Computed values

We ran r2SCAN meta-GGA on CaZnAl (R-3m) and found that its plasma frequency ωp is 3.74 eV, its Fermi velocity vF (rms) is 5.25 ×10⁵ m/s, its ρλ is 19.3 ×10⁻¹⁶ Ω m², its minimum plasma frequency is 3.34 eV, its Drude plasma energy (maximum over directions) is 3.93 eV and its figure of merit ρλ along the optimal transport axis is 17.6 ×10⁻¹⁶ Ω m².
When Sr₆Sb₂N (P2₁/c) is calculated with r²SCAN+rVV10, the plasma frequency ωp is 2.04 eV, the Fermi velocity vF (rms) is 3.41 ×10⁵ m/s, the ρλ is 43.1 ×10⁻¹⁶ Ω m², the minimum plasma frequency is 1.91 eV, the Drude plasma energy (maximum over directions) is 2.15 eV and the figure of merit ρλ along the optimal transport axis is 38.8 ×10⁻¹⁶ Ω m².
When LaIr₁₂B₆ (R-3m) is calculated with r2SCAN meta-GGA, the plasma frequency ωp is 2.60 eV, the Fermi velocity vF (rms) is 2.06 ×10⁵ m/s, the ρλ is 16.8 ×10⁻¹⁶ Ω m², the minimum plasma frequency is 2.54 eV, the Drude plasma energy (maximum over directions) is 2.70 eV and the figure of merit ρλ along the optimal transport axis is 16.2 ×10⁻¹⁶ Ω m².
We ran r2SCAN meta-GGA on Ag₂Au₆Sn (C2/m) and found that its plasma frequency ωp is 6.34 eV, its Fermi velocity vF (rms) is 11.0 ×10⁵ m/s, its ρλ is 13.9 ×10⁻¹⁶ Ω m², its minimum plasma frequency is 5.75 eV, its Drude plasma energy (maximum over directions) is 6.72 eV and its figure of merit ρλ along the optimal transport axis is 12.6 ×10⁻¹⁶ Ω m².
We ran r2SCAN meta-GGA on CaIrIn5 (P4/mmm) and found that its plasma frequency ωp is 4.72 eV, its Fermi velocity vF (rms) is 7.79 ×10⁵ m/s, its ρλ is 18.3 ×10⁻¹⁶ Ω m², its minimum plasma frequency is 4.37 eV, its Drude plasma energy (maximum over directions) is 4.88 eV and its figure of merit ρλ along the optimal transport axis is 16.9 ×10⁻¹⁶ Ω m².
When Ti₂NiPtCu₂Al₂ (P-4m2) is calculated with r2SCAN meta-GGA, the plasma frequency ωp is 2.70 eV, the Fermi velocity vF (rms) is 3.03 ×10⁵ m/s, the ρλ is 22.0 ×10⁻¹⁶ Ω m², the minimum plasma frequency is 2.68 eV, the Drude plasma energy (maximum over directions) is 2.74 eV and the figure of merit ρλ along the optimal transport axis is 21.7 ×10⁻¹⁶ Ω m².
When Ba₂Mg₁₂Al₅ (R-3m) is calculated with r2SCAN meta-GGA, the plasma frequency ωp is 3.35 eV, the Fermi velocity vF (rms) is 5.86 ×10⁵ m/s, the ρλ is 27.4 ×10⁻¹⁶ Ω m², the minimum plasma frequency is 3.26 eV, the Drude plasma energy (maximum over directions) is 3.40 eV and the figure of merit ρλ along the optimal transport axis is 27.2 ×10⁻¹⁶ Ω m².
When La₄BiPTe₂ (P2/m) is calculated with r²SCAN+rVV10, the plasma frequency ωp is 3.05 eV, the Fermi velocity vF (rms) is 5.01 ×10⁵ m/s, the ρλ is 27.9 ×10⁻¹⁶ Ω m², the minimum plasma frequency is 2.82 eV, the Drude plasma energy (maximum over directions) is 3.17 eV and the figure of merit ρλ along the optimal transport axis is 26.2 ×10⁻¹⁶ Ω m².
When ZrFe₂Si₂ (I4/mmm) is calculated with r2SCAN meta-GGA, the plasma frequency ωp is 2.75 eV, the Fermi velocity vF (rms) is 3.92 ×10⁵ m/s, the ρλ is 27.3 ×10⁻¹⁶ Ω m², the minimum plasma frequency is 2.59 eV, the Drude plasma energy (maximum over directions) is 2.83 eV and the figure of merit ρλ along the optimal transport axis is 25.2 ×10⁻¹⁶ Ω m².
We ran r2SCAN meta-GGA on CrIr (Cmmm) and found that its plasma frequency ωp is 3.57 eV, its Fermi velocity vF (rms) is 3.40 ×10⁵ m/s, its ρλ is 15.5 ×10⁻¹⁶ Ω m², its minimum plasma frequency is 2.58 eV, its Drude plasma energy (maximum over directions) is 4.26 eV and its figure of merit ρλ along the optimal transport axis is 10.9 ×10⁻¹⁶ Ω m².
We ran r²SCAN+rVV10 on MgZr₄Te₈ (C2/m) and found that its plasma frequency ωp is 2.86 eV, its Fermi velocity vF (rms) is 4.90 ×10⁵ m/s, its ρλ is 30.3 ×10⁻¹⁶ Ω m², its minimum plasma frequency is 1.06 eV, its Drude plasma energy (maximum over directions) is 3.45 eV and its figure of merit ρλ along the optimal transport axis is 21.1 ×10⁻¹⁶ Ω m².
When Sc₆Ru₅Sb (Immm) is calculated with r2SCAN meta-GGA, the plasma frequency ωp is 3.88 eV, the Fermi velocity vF (rms) is 5.50 ×10⁵ m/s, the ρλ is 19.3 ×10⁻¹⁶ Ω m², the minimum plasma frequency is 2.48 eV, the Drude plasma energy (maximum over directions) is 5.57 eV and the figure of merit ρλ along the optimal transport axis is 10.5 ×10⁻¹⁶ Ω m².
We ran r2SCAN meta-GGA on MnIr6In5 (Cmmm) and found that its plasma frequency ωp is 3.92 eV, its Fermi velocity vF (rms) is 7.38 ×10⁵ m/s, its ρλ is 26.9 ×10⁻¹⁶ Ω m², its minimum plasma frequency is 3.54 eV, its Drude plasma energy (maximum over directions) is 4.29 eV and its figure of merit ρλ along the optimal transport axis is 23.1 ×10⁻¹⁶ Ω m².
When SrMnAs2 (P4/nmm) is calculated with r2SCAN meta-GGA, the plasma frequency ωp is 3.31 eV, the Fermi velocity vF (rms) is 6.92 ×10⁵ m/s, the ρλ is 48.9 ×10⁻¹⁶ Ω m², the minimum plasma frequency is 0.17 eV, the Drude plasma energy (maximum over directions) is 4.06 eV and the figure of merit ρλ along the optimal transport axis is 33.0 ×10⁻¹⁶ Ω m².
When Y₃Rh₃InSn₂ (Amm2) is calculated with r2SCAN meta-GGA, the plasma frequency ωp is 3.25 eV, the Fermi velocity vF (rms) is 3.48 ×10⁵ m/s, the ρλ is 18.4 ×10⁻¹⁶ Ω m², the minimum plasma frequency is 2.88 eV, the Drude plasma energy (maximum over directions) is 3.86 eV and the figure of merit ρλ along the optimal transport axis is 14.1 ×10⁻¹⁶ Ω m².
When AgCu₃Co₄O₁₂ (Im-3) is calculated with r²SCAN+U, the plasma frequency ωp is 1.58 eV, the Fermi velocity vF (rms) is 1.25 ×10⁵ m/s, the ρλ is 26.0 ×10⁻¹⁶ Ω m² and the spin polarisation of the current is -99 %.
When Ca₂Pt₆Si₃ (P-62m) is calculated with r2SCAN meta-GGA, the plasma frequency ωp is 3.38 eV, the Fermi velocity vF (rms) is 4.73 ×10⁵ m/s, the ρλ is 21.6 ×10⁻¹⁶ Ω m², the minimum plasma frequency is 2.87 eV, the Drude plasma energy (maximum over directions) is 4.22 eV and the figure of merit ρλ along the optimal transport axis is 14.4 ×10⁻¹⁶ Ω m².
When La₂PtAu₃Ga₄ (P-4m2) is calculated with r2SCAN meta-GGA, the plasma frequency ωp is 4.31 eV, the Fermi velocity vF (rms) is 5.38 ×10⁵ m/s, the ρλ is 15.0 ×10⁻¹⁶ Ω m², the minimum plasma frequency is 2.26 eV, the Drude plasma energy (maximum over directions) is 5.04 eV and the figure of merit ρλ along the optimal transport axis is 11.1 ×10⁻¹⁶ Ω m².
We ran r2SCAN meta-GGA on TaVMn₂Ir₂Al₂ (P-4m2) and found that its plasma frequency ωp is 0.55 eV, its Fermi velocity vF (rms) is 1.95 ×10⁵ m/s, its ρλ is 342 ×10⁻¹⁶ Ω m², its minimum plasma frequency is 0.54 eV, its Drude plasma energy (maximum over directions) is 0.58 eV and its figure of merit ρλ along the optimal transport axis is 321 ×10⁻¹⁶ Ω m².
When Y₂RuPt₃Ga₄ (P-4m2) is calculated with r2SCAN meta-GGA, the plasma frequency ωp is 4.35 eV, the Fermi velocity vF (rms) is 5.50 ×10⁵ m/s, the ρλ is 15.2 ×10⁻¹⁶ Ω m², the minimum plasma frequency is 3.44 eV, the Drude plasma energy (maximum over directions) is 4.74 eV and the figure of merit ρλ along the optimal transport axis is 12.5 ×10⁻¹⁶ Ω m².
We ran r2SCAN meta-GGA on Y₅Ru₄Ga (P4/mmm) and found that its plasma frequency ωp is 5.60 eV, its Fermi velocity vF (rms) is 6.55 ×10⁵ m/s, its ρλ is 10.6 ×10⁻¹⁶ Ω m², its minimum plasma frequency is 4.66 eV, its Drude plasma energy (maximum over directions) is 6.02 eV and its figure of merit ρλ along the optimal transport axis is 9.25 ×10⁻¹⁶ Ω m².
We ran r2SCAN meta-GGA on Ag₃IF₃ (C2/m) and found that its plasma frequency ωp is 2.08 eV, its Fermi velocity vF (rms) is 2.09 ×10⁵ m/s, its ρλ is 28.5 ×10⁻¹⁶ Ω m², its minimum plasma frequency is 0.33 eV, its Drude plasma energy (maximum over directions) is 3.37 eV and its figure of merit ρλ along the optimal transport axis is 12.1 ×10⁻¹⁶ Ω m².
We ran r2SCAN meta-GGA on Ni₂Pt (C2/m) and found that its plasma frequency ωp is 5.92 eV, its Fermi velocity vF (rms) is 3.76 ×10⁵ m/s, its ρλ is 7.11 ×10⁻¹⁶ Ω m², its minimum plasma frequency is 5.29 eV, its Drude plasma energy (maximum over directions) is 6.56 eV and its figure of merit ρλ along the optimal transport axis is 5.84 ×10⁻¹⁶ Ω m².
When NiPt₃Sn (Pnma) is calculated with r2SCAN meta-GGA, the plasma frequency ωp is 2.95 eV, the Fermi velocity vF (rms) is 2.93 ×10⁵ m/s, the ρλ is 21.2 ×10⁻¹⁶ Ω m², the minimum plasma frequency is 2.28 eV, the Drude plasma energy (maximum over directions) is 3.33 eV and the figure of merit ρλ along the optimal transport axis is 16.4 ×10⁻¹⁶ Ω m².
We ran r²SCAN+rVV10 on Y₈PtGe₃Te₄ (R-3m) and found that its plasma frequency ωp is 1.74 eV, its Fermi velocity vF (rms) is 2.97 ×10⁵ m/s, its ρλ is 51.4 ×10⁻¹⁶ Ω m², its minimum plasma frequency is 1.72 eV, its Drude plasma energy (maximum over directions) is 1.77 eV and its figure of merit ρλ along the optimal transport axis is 48.1 ×10⁻¹⁶ Ω m².
We ran r2SCAN meta-GGA on LaMn₄S₈ (R-3m) and found that its plasma frequency ωp is 1.89 eV, its Fermi velocity vF (rms) is 2.40 ×10⁵ m/s, its ρλ is 35.3 ×10⁻¹⁶ Ω m², its minimum plasma frequency is 1.10 eV, its Drude plasma energy (maximum over directions) is 2.18 eV and its figure of merit ρλ along the optimal transport axis is 27.2 ×10⁻¹⁶ Ω m².
When CuSnSb₂ (I-42d) is calculated with r²SCAN+rVV10, the plasma frequency ωp is 4.24 eV, the Fermi velocity vF (rms) is 6.11 ×10⁵ m/s, the ρλ is 18.6 ×10⁻¹⁶ Ω m², the minimum plasma frequency is 4.22 eV, the Drude plasma energy (maximum over directions) is 4.29 eV and the figure of merit ρλ along the optimal transport axis is 18.6 ×10⁻¹⁶ Ω m².
We ran r²SCAN+rVV10 on La₃HfBi₅ (P6₃/mcm) and found that its plasma frequency ωp is 2.96 eV, its Fermi velocity vF (rms) is 5.34 ×10⁵ m/s, its ρλ is 38.5 ×10⁻¹⁶ Ω m², its minimum plasma frequency is 1.68 eV, its Drude plasma energy (maximum over directions) is 4.54 eV and its figure of merit ρλ along the optimal transport axis is 19.7 ×10⁻¹⁶ Ω m².
We ran r2SCAN meta-GGA on Bi₂CrS₄ (C2/m) and found that its plasma frequency ωp is 0.60 eV, its Fermi velocity vF (rms) is 2.14 ×10⁵ m/s, its ρλ is 313 ×10⁻¹⁶ Ω m², its minimum plasma frequency is 0.35 eV, its Drude plasma energy (maximum over directions) is 0.77 eV and its figure of merit ρλ along the optimal transport axis is 219 ×10⁻¹⁶ Ω m².
When Sc₆Rh₅In (Immm) is calculated with r2SCAN meta-GGA, the plasma frequency ωp is 3.78 eV, the Fermi velocity vF (rms) is 4.29 ×10⁵ m/s, the ρλ is 15.7 ×10⁻¹⁶ Ω m², the minimum plasma frequency is 3.31 eV, the Drude plasma energy (maximum over directions) is 4.03 eV and the figure of merit ρλ along the optimal transport axis is 13.9 ×10⁻¹⁶ Ω m².
We ran r2SCAN meta-GGA on PdSe (P4₂/m) and found that its plasma frequency ωp is 0.52 eV, its Fermi velocity vF (rms) is 2.07 ×10⁵ m/s, its ρλ is 458 ×10⁻¹⁶ Ω m², its minimum plasma frequency is 0.51 eV, its Drude plasma energy (maximum over directions) is 0.53 eV and its figure of merit ρλ along the optimal transport axis is 412 ×10⁻¹⁶ Ω m².
When BaAgAl (P2₁/c) is calculated with r2SCAN meta-GGA, the plasma frequency ωp is 2.25 eV, the Fermi velocity vF (rms) is 4.01 ×10⁵ m/s, the ρλ is 40.6 ×10⁻¹⁶ Ω m², the minimum plasma frequency is 2.00 eV, the Drude plasma energy (maximum over directions) is 2.65 eV and the figure of merit ρλ along the optimal transport axis is 31.4 ×10⁻¹⁶ Ω m².